Simulation summary

Formula & Case & Functional & Remark & Result \\
\hline
non-crystalline InGaZnO$_4$ & O atom (bonded to 2 In and 1 Ga; 3.98 Å from the defect) at an O vacancy (charge 0; the missing O was bonded to 2 Ga and 1 Zn; nearest metals Ga at 1.3 Å, Zn at 1.9 Å, Ga at 2.5 Å, Ga at 3.1 Å and Zn at 3.4 Å) & r2SCAN & such values missed their lab check; a learned potential made the glass & ¹⁷O quadrupolar coupling constant C_Q 3.91 MHz; quadrupolar asymmetry parameter η$_Q$ 0.04 \\
amorphous Ga-Zn-O with Ga:Zn = 1:5 & O atom (bonded to 2 Ga and 1 Zn; 2.53 Å from the defect) at an O vacancy (charge +2; the missing O was bonded to 1 Ga and 3 Zn; nearest metals Zn at 2.3 Å, Zn at 2.4 Å, Ga at 2.7 Å, Zn at 2.7 Å and Zn at 3.2 Å) & HSE06 on r2SCAN geometries & such values missed their lab check; a learned potential made the glass & ¹⁷O quadrupolar coupling constant C_Q 4.29 MHz \\